Simulation summary

Ta-O bond breaking by HF2⁻(aq) in Ta2O5 modeled as a TaO(OH)2-OTaO(OH)2 cluster, 3 additional explicit water molecules, 1 M etchant, pathway in which the metal first binds the incoming group by LC-ωPBE-D3(BJ)/SMD//B3LYP-D4 (remark: this method missed its lab check; no saddle was found, so a constrained structure stands in for it; includes the metal's uptake of water; the metal may hold too few waters; forms with a further bridge, which can be much lower, were left out) -> Gibbs energy of the fourth transition state relative to the separated reactants (Ta-O breaks, 25 °C) -70.6 kJ/mol